First-principles data

cubic titanium dihydride; revPBE; total magnetic moment per atom: 0.03 μ_B/atom
calcium iron antimonide (CaFe₄Sb₁₂) (No. 204); HSE06 (remark: in its own antiferromagnetic order); total magnetic moment per atom: 0.00 μ_B/atom
CaCuP2O7 (P21/c); r²SCAN+D3 (remark: in its own antiferromagnetic order); total magnetic moment per atom: 0.00 μ_B/atom
barium ruthenium oxide (Ba₄Ru₃O₁₀) (No. 64); revTPSS; total magnetic moment per atom: 0.24 μ_B/atom
rock-salt TmTe (Fm-3m), 4f electrons in the valence; revPBE; total magnetic moment per atom: 0.55 μ_B/atom
tetragonal potassium dioxide (No. 139); B3LYP (remark: in its own antiferromagnetic order); total magnetic moment per atom: 0.00 μ_B/atom
Sc₅Pb₃ intermetallic (No. 193); rVV10; total magnetic moment per atom: 0.00 μ_B/atom
YCo3B2 (P6/mmm); rVV10; total magnetic moment per atom: 0.00 μ_B/atom